DFT results

YGaN2 (P3m1, no. 156), at p = 3 GPa | DFT-HSE06 | computed smallest direct gap: 2.397 eV
C6H4FNO2 (P1, no. 1), at p = 2 GPa | HSE06+D3(BJ) | computed band gap: 3.99 eV
MnNiTe2O8 (P-3m1, no. 164) | PBEsol+DMFT | largest lasting moment of a d shell in the paramagnet: 3.013 μB | largest instantaneous moment of a d shell: 3.223 μB
PbHg5Se6 (C2/m, no. 12) | MACE-MPA-0 (machine-learned potential) | formation energy: -0.17 eV/atom